DFT results

DD-RSH-CAM run on cubic ordered Mg0.75Cd0.25Te (P-43m), As_Te center, alloy with ordered site occupancies (remark: a charge may not be stable; this method missed its lab check on levels) finished: emission width at 300 K (electron capture at charge 0) = 0.37 eV
DD-RSH-CAM run on gallium antimonide (GaSb), Pt_Ga center (remark: an unsure finite-size correction) finished: emission width at 300 K (electron capture at charge 0) = 0.21 eV